DFT results

An O atom (bonded to 1 In and 2 Zn; 2.71 Å from the defect) at an O vacancy (charge +2; the missing O was bonded to 2 In and 2 Zn; nearest metals In at 2.4 Å, In at 2.5 Å, Zn at 2.5 Å, Zn at 2.9 Å and Zn at 2.9 Å) in amorphous InZnO_x (In/Zn = 1/3) was studied in r2SCAN (remark: not checked against measurements; a learned potential made the glass; without the cell's charged background, about 0.2 eV higher per unit of positive charge; with the core hole its sign may differ), where its O 1s binding energy shift without final-state effects, relative to the O average in the defect-free film equals 0.10 eV and its initial-state oxygen 1s core-electron binding energy minus that of the same atom without the defect equals 0.34 eV.